Calculated properties

NiHf2S4 in Fd-3m | r2SCAN | field gradient Vzz (Ni) 0.00 ×10²¹ V/m² | field gradient Vzz (Hf) 3.21 ×10²¹ V/m² | field gradient's asymmetry (Hf) 0.00 | quadrupole coupling size (Hf) 261 MHz | highest NQR line (Hf) 56.0 MHz | field gradient Vzz (S) 2.19 ×10²¹ V/m²